Calculated properties

HfSnO4 in Cmmm, #65 (-2.25% biaxial strain parallel to (100), zero out-of-plane strain) was studied in DFT (PBEsol), where its elastic strain energy equals 24.22 meV/atom and its mean biaxial stress (tension positive) equals -14.48 GPa. EuAgSeF in P4/nmm, #129 (under uniaxial strain of +3% in the [110] direction) was studied in PET-OMat-S (machine-learned potential), where its elastic strain energy equals 3.308 meV/atom and its stress along the uniaxial loading direction (positive for tension) equals 1.669 GPa.